In3Al2P4Sb (space group R3m), +1.5% biaxial strain in the (0001) plane / r2SCAN / strain along the (0001) plane normal: -0.788 %
Pd3AgCu2 (space group P-3m1), +2.4% shear strain between [11-20] and [0001] / PET-OMat-S (machine-learned potential) / lowest Γ-point phonon frequency excluding acoustic modes (imaginary reported as negative): 44.15 1/cm
AgCu4Pt4Ti (space group No. 47), (100)-plane biaxial strain: -3% / EAM (force field) (remark: doubtful: it relaxed to a cell whose proportions differ from the given one's by over 8%; without LO-TO splitting) / top zone-centre optical mode: 278 1/cm
CaMo2O4 (space group No. 141) / BEEF-vdW / magnetic moment per atom: 0.00 Bohr magnetons per atom